[MS2] tetragonal Pb₂FeTaO₆ (P4/mmm) (remark: not the ground state; doubtful: the run may have ended in a false, metastable or unconverged electronic or spin state): reflectance at 589 nm = 26.17 %, index of refraction at 589 nm = 3.091, extinction coefficient at 589 nm = 0.109, index of refraction at 193 nm = 2.030, extinction coefficient at 193 nm = 1.921
[PBEsol] Ca2IrGaO6 (C2/m): reflectance at 589 nm = 22.52 %, index of refraction at 589 nm = 2.294, extinction coefficient at 589 nm = 0.996, index of refraction at 193 nm = 2.083, extinction coefficient at 193 nm = 1.070
[r2SCAN] tetragonal SrNiHgGa₂ (P4/mmm): reflectance at 589 nm = 58.48 %, index of refraction at 589 nm = 2.555, extinction coefficient at 589 nm = 3.461, index of refraction at 193 nm = 0.954, extinction coefficient at 193 nm = 1.724
[r2SCAN] Pd5ZnBi (P4/mmm), +3% biaxial strain in the (001) plane: reflectance at 589 nm = 64.75 %, index of refraction at 589 nm = 2.476, extinction coefficient at 589 nm = 4.002, index of refraction at 193 nm = 1.245, extinction coefficient at 193 nm = 1.563
[r2SCAN+rVV10] tetragonal Au₃Al (I4/mmm): reflectance at 589 nm = 67.71 %, index of refraction at 589 nm = 1.921, extinction coefficient at 589 nm = 3.907, index of refraction at 193 nm = 1.636, extinction coefficient at 193 nm = 1.483
[r2SCAN] monoclinic Nb₃SnO₈ (P2): reflectance at 589 nm = 24.51 %, index of refraction at 589 nm = 2.671, extinction coefficient at 589 nm = 0.824, index of refraction at 193 nm = 1.833, extinction coefficient at 193 nm = 1.635
[r2SCAN] trigonal ordered Ga₁.₅Al₁.₅N₂As (P3m1), on the lattice of Ga3Al3N4P2 (remark: doubtful): reflectance at 589 nm = 16.30 %, index of refraction at 589 nm = 2.342, extinction coefficient at 589 nm = 0.154
[r2SCAN] rhombohedral BaCuZn₂ (R3̄m): reflectance at 589 nm = 70.54 %, index of refraction at 589 nm = 1.107, extinction coefficient at 589 nm = 3.255, index of refraction at 193 nm = 0.785, extinction coefficient at 193 nm = 1.467
[PBEsol] Ti2TaAl3 (Cmmm), -1.2% uniaxial strain along [100]: reflectance at 589 nm = 52.14 %, index of refraction at 589 nm = 3.106, extinction coefficient at 589 nm = 3.017, index of refraction at 193 nm = 1.967, extinction coefficient at 193 nm = 2.776
[PBEsol] tetragonal V₇Si (I4/mmm) (remark: doubtful: two programs disagree under PBEsol): reflectance at 589 nm = 52.07 %, extinction coefficient at 589 nm = 2.980, extinction coefficient at 193 nm = 2.320
[OFR2] HfZrCN (P4mm): reflectance at 589 nm = 34.60 %, index of refraction at 589 nm = 1.638, extinction coefficient at 589 nm = 1.749, index of refraction at 193 nm = 2.242, extinction coefficient at 193 nm = 1.862
[r2SCAN] trigonal KNaZnCdBiSb (P3m1): reflectance at 589 nm = 41.44 %, index of refraction at 589 nm = 4.381, extinction coefficient at 589 nm = 0.986, index of refraction at 193 nm = 0.864, extinction coefficient at 193 nm = 1.753
[PBEsol] CuSnAgIn (Pmm2) (remark: doubtful): reflectance at 589 nm = 80.94 %, index of refraction at 589 nm = 1.582, index of refraction at 193 nm = 0.657
[r2SCAN] rhombohedral Ag₂WBr₆ (R3̄), +1.5% biaxial strain in the (0001) plane: reflectance at 589 nm = 14.94 %, index of refraction at 589 nm = 1.996, extinction coefficient at 589 nm = 0.640, index of refraction at 193 nm = 2.307, extinction coefficient at 193 nm = 0.927
[LDA] tetragonal RuPdSi (P4/nmm): reflectance at 589 nm = 43.22 %, index of refraction at 589 nm = 3.068, extinction coefficient at 589 nm = 2.251, index of refraction at 193 nm = 1.347, extinction coefficient at 193 nm = 1.648
[OFR2] Hg2Sn2S3Te (Cm): reflectance at 589 nm = 43.27 %, index of refraction at 589 nm = 3.609, extinction coefficient at 589 nm = 2.050, index of refraction at 193 nm = 1.181, extinction coefficient at 193 nm = 1.737